First-principles data

amorphous In-Zn oxide (In:Zn = 5:1), O atom (of those within 4 Å) whose 1s level changes most at interstitial H (charge -1) by HSE06 on r2SCAN geometries (remark: such values missed their lab check; a learned potential made the glass; some sites include a lasting rearrangement of the glass; most sites probably have a lower form) => size of the quadrupole coupling C_Q of ¹⁷O (mean over 8 sites) 3.35 MHz, size of the quadrupole coupling C_Q of ¹⁷O (lowest of 8 sites) 1.84 MHz, size of the quadrupole coupling C_Q of ¹⁷O (highest of 8 sites) 5.93 MHz, scatter (1σ) of the size of the quadrupole coupling C_Q of ¹⁷O (over 8 sites) 1.51 MHz, size of the quadrupole coupling C_Q of ¹⁷O (mean over the 3 sites where it's bonded to 3 In) 4.69 MHz, size of the quadrupole coupling C_Q of ¹⁷O (mean over the 3 sites where it's bonded to 3 In and 1 Zn) 2.78 MHz